Computed values

Al₂NP (P3m1, No. 156), +1.2% biaxial strain in the (10-10) plane by DFT-PBEsol => lowest ω_opt(Γ) (< 0 if imaginary) 142.9 cm⁻¹
BiSb₃Se₆ (Cm, No. 8) by MACE-MPA-0+D3(BJ) (machine-learned potential) => lowest ω_opt(Γ) (< 0 if imaginary) 46.88 cm⁻¹
α-SnO (P4/nmm), +0.8% uniaxial strain along [001] by DFT (LDA) => lowest ω_opt(Γ) (< 0 if imaginary) 115.0 cm⁻¹
HfPtSiP (P4/nmm) by MACE-MPA-0 (machine-learned potential) => lowest ω_opt(Γ) (< 0 if imaginary) -85.60 cm⁻¹